DFT results

## In<sub>3</sub>RhY<sub>2</sub> [Pmm2, No. 25]
r²SCAN results
electrons per atom (filled shells, In 5p): 2.2
band centre from the Fermi level (filled shells, In 5p): -2.64 eV